Simulation summary

compound; space group; system; method; result
Ba2Br2CN2; C2/m, no. 12; -1.5% biaxial strain parallel to (001), zero out-of-plane strain; GGA-PBEsol; "strain energy E_s 3.515 meV atom⁻¹; direction-averaged in-plane stress σ_ip (positive for tension) -1.507 GPa"
Br4Li2Zn; P-42m, no. 111; -; r²SCAN; "density ρ 3.470 g/cm^3; mean nearest-neighbor separation 2.456 Å; unit-cell edge length a 5.876 Å; c-axis length 5.528 Å; average of the 4 shortest interatomic distances from the Zn site 2.426 Å"
AsB5N4; I-4, no. 82; at the lattice parameters of B5N4P; r2SCAN+rVV10; calculated direct band gap 3.858 eV
BeHg3S4; I-42m, no. 121; (001) biaxial strain, ε = -0.5%; evGW0@r2SCAN; calculated band gap 1.38 eV